First-principles data

formula	system	functional	remark	mean length of the stretching bonds [Å]	Cartesian force constant between the bond's two atoms (along the bond) [eV/Å²]
amorphous SiO2 with 4.1 OH per nm²	band of the symmetric C-H stretch of CH3 bonded to N (2 modes per cell) at the reacting site after the step O-H* + O-Hf(C5H5)(NMe2)2* → (O)2Hf(C5H5)(NMe2)* + HNMe2 (earlier: HfCp(NMe2)3 binds at O-H and loses NMe2 as HNMe2), 1.5 nm² cell	r2SCAN+rVV10	one small patch, and a learned potential made the glass; the product may have lower forms	1.100	27.8